Computed values

Rh6In2Sn3B2 (P-62m, no. 189) was studied in r2SCAN meta-GGA, where its DOS at the Fermi level equals 0.29 per eV per atom.
ZrNiAl5 (P4/mmm, no. 123) was studied in r2SCAN meta-GGA, where its DOS at the Fermi level equals 0.31 per eV per atom.
Ti2TaB6 (P6/mmm, no. 191) was studied in r2SCAN meta-GGA, where its DOS at the Fermi level equals 0.22 per eV per atom.
Fe3Ni6Rh (P2_1/m, no. 11) was studied in r2SCAN meta-GGA, where its DOS at the Fermi level equals 0.68 per eV per atom.
Within r2SCAN meta-GGA, Ag4MgF7 (C2/m, no. 12) is found to have a DOS at the Fermi level of 0.37 per eV per atom.
Ni6CuB2 (Immm, no. 71) was studied in r2SCAN meta-GGA, where its DOS at the Fermi level equals 0.49 per eV per atom.
YMn6Ga2Sn4 (P6/mmm, no. 191) was studied in r2SCAN meta-GGA, where its DOS at the Fermi level equals 0.41 per eV per atom.
Within r2SCAN meta-GGA, NdNi2Ge2 (I4/mmm) is found to have a DOS at the Fermi level of 0.66 per eV per atom.
Zr4NiGa3 (Pmm2, no. 25) was studied in r2SCAN meta-GGA, where its DOS at the Fermi level equals 0.76 per eV per atom.
uranium oxytelluride (P4/nmm, no. 129) was studied in r2SCAN meta-GGA, where its DOS at the Fermi level equals 0.23 per eV per atom.
CaPt7Bi2P2 (I4/mmm, no. 139) was studied in r2SCAN meta-GGA, where its DOS at the Fermi level equals 0.44 per eV per atom.
Within r²SCAN+rVV10, La6PtP2Se3 (C2/m, no. 12) is found to have a DOS at the Fermi level of 0.54 per eV per atom.